Calculated properties

Ni(SCN)2 (C2/m, #12) by r2SCAN+rVV10 and HSE06 => ν of the strongest IR band 2186 cm-1, absolute infrared intensity of the most intense band 1467 km/mol, total IR intensity 1779 km/mol, maximum polar-mode LO frequency ωLO 2214 cm-1
FeGa2S4 (iron gallium sulfide) (I-42m, #121) by r2SCAN meta-GGA => square root of the per-axis mean-square displacement (MSD) of Fe at 298 K 0.101 Å, square root of the per-axis mean-square displacement (MSD) of Ga at 298 K 0.094 Å, square root of the per-axis mean-square displacement (MSD) of S at 298 K 0.097 Å
Ba2InOsO6 (barium indium osmium oxide) (Fm-3m, #225) by r2SCAN and HSE06 => maximum polar-mode LO frequency ωLO 728 cm-1
TaFeGe (Pnma) by r2SCAN meta-GGA => square root of the per-axis mean-square displacement (MSD) of Ta at 298 K 0.064 Å, square root of the per-axis mean-square displacement (MSD) of Fe at 298 K 0.072 Å, square root of the per-axis mean-square displacement (MSD) of Ge at 298 K 0.066 Å
LaCuSe2 (P2/m) by r2SCAN+rVV10 => mean vibrational wavenumber of the La sublattice 114 cm-1, mean vibrational wavenumber of the Cu sublattice 107 cm-1, mean vibrational wavenumber of the Se sublattice 139 cm-1
Ta-Mn-Fe-Sn compound TaMnFeSn (F-43m, #216), evaluated at temperature T = 300 K by r2SCAN meta-GGA => 50% thermal conductivity accumulation frequency at 100 nm grain size 83 cm-1, 90% thermal conductivity accumulation frequency at 100 nm grain size 137 cm-1
Ca2PF (Pmmn, #59) by r2SCAN meta-GGA => mean vibrational wavenumber of the Ca sublattice 189 cm-1, mean vibrational wavenumber of the P sublattice 221 cm-1, mean vibrational wavenumber of the F sublattice 241 cm-1
BaYCuTeSe2 (Cmcm, #63), n-type conduction by HSE06 + SOC => Seebeck coefficient (1e+18 cm⁻³ doping, 600 K) -522 μV K⁻¹, Seebeck coefficient (1e+19 cm⁻³ doping, 600 K) -326 μV K⁻¹, Seebeck coefficient (1e+20 cm⁻³ doping, 600 K) -145 μV K⁻¹
AgPSe (Pnma, #62) by r2SCAN meta-GGA (remark: has imaginary modes; may be too low, without LO-TO splitting) => maximum phonon wavenumber 432 cm-1
LiHoP4O12 (C2/c, #15), evaluated at temperature T = 300 K by r2SCAN meta-GGA => κL along a 3.1 W m⁻¹ K⁻¹, phonon thermal conductivity along b 2.6 W m⁻¹ K⁻¹, lattice thermal conductivity along the c axis 2.7 W m⁻¹ K⁻¹
Co(N2H5)2(SO4)2 (P-1, #2) by r2SCAN+U+rVV10 and HSE06 => ν of the strongest IR band 3165 cm-1, absolute infrared intensity of the most intense band 2526 km/mol, total IR intensity 17186 km/mol, maximum polar-mode LO frequency ωLO 3462 cm-1
3R-WSe2 by HSE06 + SOC => undoped Seebeck coefficient α at 900 K (scattering rate ∝ DOS) -88 μV K⁻¹
PdSnS (palladium tin sulfide) (Pca2_1, #29), evaluated at temperature T = 600 K by r2SCAN meta-GGA => phonon thermal conductivity in the a direction inside one 100 nm grain 3.4 W m⁻¹ K⁻¹, lattice contribution to the thermal conductivity along b within one grain of size 100 nm 2.7 W m⁻¹ K⁻¹, κL along c in a single 100 nm grain 3.9 W m⁻¹ K⁻¹
ErNi2Ge2 (erbium nickel germanide) (I4/mmm, #139) by r2SCAN meta-GGA => (1/ρ)(dρ/dT) at 300 K 0.35 % per K, electrical resistivity at 77 K 4.3 μΩ cm, ρ_wire (8 nm, 300 K, best of three axes) 23 μΩ cm, current-weighted carrier mean free path ℓ (300 K) 5.7 nm, Drude lifetime τD at T = 300 K 8.6 fs, κe (Wiedemann–Franz, 300 K) 32 W m⁻¹ K⁻¹
YGaTeO6 (P-31c, #163), evaluated at temperature T = 300 K by r2SCAN meta-GGA => cubic anharmonic force as a percentage of the harmonic force at classical thermal displacements 13, percentage contribution of four-phonon processes to the scattering of heat-carrying phonons 3, tunnelling contribution as a percentage of thermal conductivity 4
Ca2AgCuF8 (P-1), at 300 K by r2SCAN meta-GGA => upper cut-off frequency enclosing 50% of the integrated spectral thermal conductivity κ(ω) 54 cm-1, upper cut-off frequency enclosing 90% of the integrated spectral thermal conductivity κ(ω) 206 cm-1
MgTiSiO5 (Cc, #9), holes in the valence band by r2SCAN + SOC (remark: The holes are so heavy that they may hop rather than move in bands, which the calculation assumes) => Seebeck coefficient (1e+18 cm⁻³ doping, 600 K) 830 μV K⁻¹, Seebeck coefficient (1e+19 cm⁻³ doping, 600 K) 632 μV K⁻¹, Seebeck coefficient (1e+20 cm⁻³ doping, 600 K) 434 μV K⁻¹, Seebeck coefficient (1e+21 cm⁻³ doping, 600 K) 236 μV K⁻¹
TiO(SO4) (C2/c), holes by r2SCAN + SOC (remark: The holes are so heavy that they may hop rather than move in bands, which the calculation assumes) => Seebeck coefficient (1e+18 cm⁻³ doping, 300 K) 757 μV K⁻¹, Seebeck coefficient (1e+19 cm⁻³ doping, 300 K) 558 μV K⁻¹, Seebeck coefficient (1e+20 cm⁻³ doping, 300 K) 360 μV K⁻¹, Seebeck coefficient (1e+21 cm⁻³ doping, 300 K) 168 μV K⁻¹
CaY2Te4 (calcium yttrium telluride) (P2/m, #10), holes in the valence band by r2SCAN + SOC (remark: The undoped crystal's own electrons and holes change the coefficient by 10 μV/K or more up to 10¹⁹ per cm³ at 900 K, and the second set's often at heavier doping and lower temperature too. Those values hang on the gap, and on giving electrons and holes the same relaxation time. r2SCAN usually makes a gap too narrow. HSE06 gives these bands a gap of 0.90 eV) => Seebeck coefficient (1e+18 cm⁻³ doping, 600 K) 501 μV K⁻¹, Seebeck coefficient (1e+19 cm⁻³ doping, 600 K) 319 μV K⁻¹, Seebeck coefficient (1e+20 cm⁻³ doping, 600 K) 160 μV K⁻¹, Seebeck coefficient (1e+21 cm⁻³ doping, 600 K) 49 μV K⁻¹
Zn2(BO3)(OH) (P2_1, #4), n-type conduction by HSE06 + SOC => Seebeck coefficient (1e+18 cm⁻³ doping, 900 K) -542 μV K⁻¹, Seebeck coefficient (1e+19 cm⁻³ doping, 900 K) -345 μV K⁻¹, Seebeck coefficient (1e+20 cm⁻³ doping, 900 K) -162 μV K⁻¹
CaMo(BO3)2 (C2/c, #15) by r2SCAN+U (remark: has imaginary modes; without LO-TO splitting) => ω_max(Γ) 1369 cm-1
B20 RuGe (P2_13, #198), holes in the valence band by HSE06 + SOC => Seebeck coefficient (1e+18 cm⁻³ doping, 900 K) 48 μV K⁻¹, Seebeck coefficient (1e+19 cm⁻³ doping, 900 K) 77 μV K⁻¹, Seebeck coefficient (1e+20 cm⁻³ doping, 900 K) 251 μV K⁻¹, Seebeck coefficient (1e+21 cm⁻³ doping, 900 K) 184 μV K⁻¹
GeNb3S6 (P63/mcm) by r2SCAN + SOC (remark: The undoped crystal's own electrons and holes change the coefficient by 10 μV/K or more up to 10²¹ per cm³ at 300 K, up to 10²¹ at 600 K and up to 10²¹ at 900 K, and the second set's often at heavier doping and lower temperature too. Those values hang on the overlap, and on giving electrons and holes the same relaxation time. r2SCAN can close a real gap. HSE06 gives these bands no gap) => equilibrium electron-hole pair density of the undoped crystal at 300 K 3.1e+21 cm^-3, equilibrium electron-hole pair density of the undoped crystal at 600 K 3.1e+21 cm^-3, equilibrium electron-hole pair density of the undoped crystal at 900 K 3.1e+21 cm^-3
Lu2TiO5 (lutetium titanium oxide) (C2/c, #15), holes in the valence band by r2SCAN + SOC => Seebeck coefficient (1e+18 cm⁻³ doping, 900 K) 855 μV K⁻¹, Seebeck coefficient (1e+19 cm⁻³ doping, 900 K) 657 μV K⁻¹, Seebeck coefficient (1e+20 cm⁻³ doping, 900 K) 459 μV K⁻¹, Seebeck coefficient (1e+21 cm⁻³ doping, 900 K) 262 μV K⁻¹